First-principles data

amorphous mixed oxide of indium, gallium and zinc in the atomic proportions 2:3:1, In atom (bonded to 5 O at 2.04 to 2.14 Å), defect-free, quenched sample 4
functional: r²SCAN
remark: such values missed their lab check, which had only other elements; a learned potential made the glass
¹¹⁵In NMR quadrupolar coupling parameter C_Q: 179 MHz
quadrupole asymmetry parameter η: 0.71

amorphous mixed oxide of indium, gallium and zinc in the atomic proportions 3:1:1, In atom (bonded to 6 O; 2.56 Å from the defect) at interstitial H (charge +1; as a hydroxyl; nearest metals Zn at 2.2 Å, In at 2.4 Å, In at 2.6 Å, Ga at 2.6 Å and In at 2.9 Å)
functional: LAK on r²SCAN geometries
remark: such values missed their lab check, which had only other elements; a learned potential made the glass; the sign means little, as η is near 1
¹¹⁵In NMR quadrupolar coupling parameter C_Q: 196 MHz

amorphous mixed oxide of indium, gallium and zinc in the atomic proportions 4:1:1, In atom (bonded to 5 O; to 6 O without the defect; 2.50 Å from the defect) at an O vacancy (charge +2; the missing O was bonded to 2 In, 1 Ga and 1 Zn; nearest metals Zn at 2.2 Å, Ga at 2.3 Å, In at 2.5 Å, In at 2.5 Å and Ga at 3.2 Å)
functional: LAK on r²SCAN geometries
remark: such values missed their lab check, which had only other elements; a learned potential made the glass; includes a lasting rearrangement of the glass
¹¹⁵In NMR quadrupolar coupling parameter C_Q: 173 MHz

amorphous In-Zn-O with In:Zn = 2:1, In atom (bonded to 4 O; to 5 O without the defect; 2.31 Å from the defect) at an O vacancy (charge +2; the missing O was bonded to 3 In and 1 Zn; nearest metals In at 2.3 Å, In at 2.3 Å, In at 2.6 Å, Zn at 2.7 Å and In at 3.3 Å)
functional: r²SCAN
remark: such values missed their lab check, which had only other elements; a learned potential made the glass; includes a lasting rearrangement of the glass
¹¹⁵In NMR quadrupolar coupling parameter C_Q: 219 MHz
quadrupole asymmetry parameter η: 0.35

amorphous In-Ga oxide (In:Ga = 3:1), In atom (bonded to 5 O at 2.07 to 2.26 Å) (the higher in coupling of 2 such), defect-free, quenched sample 8
functional: HSE06 on r²SCAN geometries
remark: such values missed their lab check, which had only other elements; a learned potential made the glass
¹¹⁵In NMR quadrupolar coupling parameter C_Q: 209 MHz

amorphous In-Ga-O with In:Ga = 1:2, In atom (neighbours O at 2.12, 2.12, 2.15, 2.20, 2.23 and 2.38 Å; nearest metal Ga at 3.07 Å; 2.59 Å from the defect) at interstitial H (charge +1; as a hydroxyl; nearest metals Ga at 2.4 Å, Ga at 2.5 Å, In at 2.6 Å, Ga at 2.9 Å and In at 3.3 Å)
functional: LAK on r²SCAN geometries
remark: such values missed their lab check, which had only other elements; a learned potential made the glass; includes a lasting rearrangement of the glass
¹¹⁵In NMR quadrupolar coupling parameter C_Q: 178 MHz
quadrupole asymmetry parameter η: 0.70

amorphous In-Zn oxide (In:Zn = 1:1), In atom (bonded to 5 O; 3.88 Å from the defect) at an O vacancy (charge +2; the missing O was bonded to 2 In and 2 Zn; nearest metals In at 2.4 Å, In at 2.7 Å, Zn at 2.7 Å, Zn at 2.7 Å and Zn at 2.7 Å)
functional: r²SCAN
remark: such values missed their lab check, which had only other elements; a learned potential made the glass
¹¹⁵In NMR quadrupolar coupling parameter C_Q: 291 MHz
quadrupole asymmetry parameter η: 0.44

amorphous mixed oxide of indium, gallium and zinc in the atomic proportions 3:2:1, In atom (with a share of the trapped electrons; neighbours O at 2.15, 2.23, 2.23 and 2.33 Å; nearest metal Zn at 2.97 Å; 1.74 Å from the defect) at an O vacancy (charge 0; the missing O was bonded to 1 In, 1 Ga and 2 Zn; nearest metals In at 1.7 Å, Zn at 1.9 Å, Zn at 2.2 Å, Ga at 2.6 Å and In at 3.6 Å)
functional: HSE06 on r²SCAN geometries
remark: such values missed their lab check, which had only other elements; a learned potential made the glass; includes a lasting rearrangement of the glass
¹¹⁵In NMR quadrupolar coupling parameter C_Q: -202 MHz
quadrupole asymmetry parameter η: 0.19

amorphous In-Ga-O with In:Ga = 1:1, In atom (bonded to 5 O and 1 H; to 6 O without the defect; 2.09 Å from the defect) at an O vacancy with one H 3.3 Å away (charge -1; as H on metal; the missing O was bonded to 1 In and 2 Ga; the metals nearest to the vacant site are In at 1.5 Å, Ga at 1.7 Å, Ga at 2.7 Å, Ga at 3.5 Å and In at 3.7 Å)
functional: r²SCAN
remark: such values missed their lab check, which had only other elements; a learned potential made the glass; metals trap two of the electrons, and in HSE06 such forms are almost never as stable as charge +1
¹¹⁵In NMR quadrupolar coupling parameter C_Q: 215 MHz
quadrupole asymmetry parameter η: 0.55

amorphous In-Zn-O with In:Zn = 5:1, In atom (bonded to 4 O; to 5 O without the defect; 3.58 Å from the defect) at interstitial H (charge -1; as H on metal; nearest metals In at 1.9 Å, In at 2.0 Å, Zn at 2.7 Å, In at 2.9 Å and In at 3.5 Å)
functional: r²SCAN
remark: such values missed their lab check, which had only other elements; a learned potential made the glass; usually not the lowest form at this charge; includes a lasting rearrangement of the glass
¹¹⁵In NMR quadrupolar coupling parameter C_Q: 176 MHz
quadrupole asymmetry parameter η: 0.83

amorphous In-Ga oxide (In:Ga = 2:1), In atom (bonded to 5 O; 2.63 Å from the defect) at interstitial H (charge +1; as a hydroxyl; nearest metals Ga at 2.4 Å, In at 2.6 Å, Ga at 2.9 Å, In at 2.9 Å and In at 3.1 Å)
functional: r²SCAN
remark: such values missed their lab check, which had only other elements; a learned potential made the glass
¹¹⁵In NMR quadrupolar coupling parameter C_Q: -201 MHz
quadrupole asymmetry parameter η: 0.05

amorphous In-Ga-O with In:Ga = 1:5, In atom (bonded to 6 O at 2.06 to 2.39 Å), defect-free, quenched sample 4
functional: HSE06 on r²SCAN geometries
remark: such values missed their lab check, which had only other elements; a learned potential made the glass; the sign means little, as η is near 1
¹¹⁵In NMR quadrupolar coupling parameter C_Q: -211 MHz